With GGA-PBE, we obtain for rhombohedral ordered Ge0.75Sn0.25 (space group No. 160) a density of 5.184 g/cc, a mean distance to the closest neighbouring atom of 2.548 Å, a length of lattice vector a of 4.237 Å, a c of 20.80 Å and a mean distance d_avg of the 4 nearest atoms from the Sn site of 2.646 Å.